Calculated properties

Compound	Space group	Method	Theoretical band gap [eV]	expt.
Mg2ZnN2	C2/m	HSE06 hybrid DFT	1.5	-
CsInSn2Te6	P1	HSE06 hybrid DFT	1.5	-
Mn3CAs	P-4m2	r2SCAN meta-GGA	0.0	-
CsRh2As2	I4/mmm	DFT (PBEsol)	0.0	-
CsMgI3	Pm-3m	HSE06 hybrid DFT	2.1	CsMgI3 (CsNiCl3 type, P63/mmc): band gap 4.8 eV (approximate value)
NaLuS2	R-3m	HSE06 hybrid DFT	3.3	-
Ca2PCl	R-3m	HSE06 hybrid DFT	2.2	-
Mg2FeWO6	R32	r2SCAN+U	0.2	-
Ba3BiO3Br3	R3m	DD-RSH-CAM with spin-orbit coupling	6.6	-
ScZr2Ni9	R-3m	r2SCAN meta-GGA	0.0	-
LiBeAs	R3m	HSE06 hybrid DFT	1.7	-
CaSc2Ge2	I4/mmm	r2SCAN meta-GGA	0.0	-